{"compound": "AlCs3Ge2O7", "space_group": "C2/c", "method": "DFT (r2SCAN)", "specific heat at constant volume at 298 K [J g⁻¹ K⁻¹]": 0.368}
{"compound": "Cr2MnO8", "space_group": "P-3", "method": "r²SCAN+U+rVV10", "specific heat at constant volume at 298 K [J g⁻¹ K⁻¹]": 0.665}
{"compound": "ordered In0.75Al0.25Sb", "space_group": "P-43m", "method": "r²SCAN+rVV10", "specific heat at constant volume at 298 K [J g⁻¹ K⁻¹]": 0.222}
{"compound": "NaLa2(CO3)3F", "space_group": "P-6m2", "method": "DFT (r2SCAN)", "specific heat at constant volume at 298 K [J g⁻¹ K⁻¹]": 0.528}
{"compound": "ZnNa2Si2O6", "space_group": "Fdd2", "method": "DFT (r2SCAN)", "specific heat at constant volume at 298 K [J g⁻¹ K⁻¹]": 0.730}
{"compound": "LuBi2O4Cl", "space_group": "P4/mmm", "method": "DFT (r2SCAN)", "specific heat at constant volume at 298 K [J g⁻¹ K⁻¹]": 0.245}
{"compound": "AgYO3", "space_group": "Pbcm", "method": "DFT (r2SCAN)", "specific heat at constant volume at 298 K [J g⁻¹ K⁻¹]": 0.405}
{"compound": "BaIn(BF4)F2", "space_group": "P1", "method": "r²SCAN+rVV10", "specific heat at constant volume at 298 K [J g⁻¹ K⁻¹]": 0.472}